{"formula": "RbTl2Bi", "sg": "Fm-3m", "case": "-0.8% biaxial strain in the (001) plane", "xc": "DFT (PBE)", "density of states within about 0.2 eV of the Fermi energy [states/eV per atom]": 0.186, "mean Fermi velocity ⟨vF⟩ [10⁵ m/s]": 5.716, "E(ε) − E(0) [meV atom⁻¹]": 0.336, "half-trace of the in-plane stress tensor (compression negative) [GPa]": -0.159}